As₃Cd₄Na [R3̄m], (112̄0) surface, 11.1 Å film by SOGGA => electron work function 4.40 eV
CuPt [Pmc2₁], (110) surface, 11.4 Å film by r2SCAN => mean nearest-neighbor separation 2.562 Å, distance between the top and bottom atomic planes of the slab 10.04 Å, minimum nearest-neighbour distance 2.472 Å
V6WO12 [R-3], neutral W-on-V antisite, 38-atom cell, from the pure elements by r²SCAN+D3(BJ)-ATM => energy of formation 2.78 eV
Ba₃Ge₄In₂ [C2/m] by r2SCAN => density of states within about 0.2 eV of the Fermi energy 0.098 states/eV per atom